Simulation summary

compound, symmetry, method, highest phonon frequency ω_max [cm⁻¹], "ωLO,max at Γ [cm⁻¹]", ⟨ωph⟩ [cm⁻¹], Debye characteristic temperature from the first moment of the phonon spectrum [K], largest frequency gap in the phonon band structure [cm⁻¹], energy of zero-point lattice vibrations [meV/atom]
ferroelectric CDP, -, r2SCAN, 3057, 3045, 721, 1383, 1182, 134.1
Ca₂YAgS₄, "P2/m, no. 10", r2SCAN, 343, 343, 175, 336, 0, 32.6